Formula, Symmetry, Case, Method, Remark, Result
tetragonal Ti₄Ag₃AuZn₈, "I4/mmm, #139", -, PBEsol, -, "near-Fermi-level density of states (DOS, window half-width ≈ 0.4 eV) 0.922 states/eV per atom"
Ni2AgS4, P2/m, at 9 GPa, r2SCAN, -, "near-Fermi-level density of states (DOS, window half-width ≈ 0.4 eV) 0.361 states/eV per atom"
tetragonal Hf₃MnPd₁₂, "P4/mmm, #123", under +4.5% shear between [001] and [110], LDA, -, "near-Fermi-level density of states (DOS, window half-width ≈ 0.4 eV) 0.341 states/eV per atom; spin polarisation of the electronic states near the Fermi level 14.07 %; largest local spin magnetic moment μ_spin 3.914 μB"
VMnCo4Ga2, R-3m, "+3% biaxial strain in the (0001) plane, other dimensions held", PBEsol, -, "near-Fermi-level density of states (DOS, window half-width ≈ 0.4 eV) 0.717 states/eV per atom; spin polarisation of the electronic states near the Fermi level 32.17 %; largest local spin magnetic moment μ_spin 3.026 μB; strain-induced change in total energy 29.79 meV atom⁻¹; avg. in-plane stress (+ = tension) 12.96 GPa"
rhombohedral P₁₃C₂, "R3̄m, #166", -, HSE06, -, "near-Fermi-level density of states (DOS, window half-width ≈ 0.4 eV) 0.322 states/eV per atom"
hexagonal W₃NbSe₈, "P6̄m2, #187", -, GFN1-xTB (tight binding), -, "near-Fermi-level density of states (DOS, window half-width ≈ 0.4 eV) 0.323 states/eV per atom"
triclinic Ta₄Nb₇, "P1̄, #2", at p = 3 GPa, SG4, -, "near-Fermi-level density of states (DOS, window half-width ≈ 0.4 eV) 1.401 states/eV per atom"
V9Se8, P1, -, PBEsol, -, "near-Fermi-level density of states (DOS, window half-width ≈ 0.4 eV) 0.643 states/eV per atom"
Pd3Ni3Ag2AuIn6, R3, -, LDA, -, "near-Fermi-level density of states (DOS, window half-width ≈ 0.4 eV) 0.491 states/eV per atom"
orthorhombic Ga₃Al₃N₅P, "Pmm2, #25", "ε_[010] = -1%, uniaxial", LDA, -, "near-Fermi-level density of states (DOS, window half-width ≈ 0.4 eV) 0.044 states/eV per atom"
monoclinic Ti₅Co₂, "C2/c, #15", at p = 10 GPa, r2SCAN, doubtful: the cell's symmetry or starting geometry may have kept it from a lower structure, "near-Fermi-level density of states (DOS, window half-width ≈ 0.4 eV) 0.919 states/eV per atom"
orthorhombic Y₄PbPTe₂, "Imma, #74", -, r2SCAN+rVV10, -, "near-Fermi-level density of states (DOS, window half-width ≈ 0.4 eV) 0.264 states/eV per atom"
triclinic Ti₄Se₆TeS, "P1, #1", -, rev-vdW-DF2, -, "near-Fermi-level density of states (DOS, window half-width ≈ 0.4 eV) 0.363 states/eV per atom"
Pd2Cu13, P-1, +3% biaxial strain in the (001) plane, GAM, -, "near-Fermi-level density of states (DOS, window half-width ≈ 0.4 eV) 0.301 states/eV per atom"
rhombohedral AgBiTe₂, "R3̄m, #166", initialized in the R3̄m phase, MS0, -, "near-Fermi-level density of states (DOS, window half-width ≈ 0.4 eV) 0.247 states/eV per atom"
orthorhombic TaNb₂WTe₈, "Imm2, #44", -, LDA, -, "near-Fermi-level density of states (DOS, window half-width ≈ 0.4 eV) 0.655 states/eV per atom"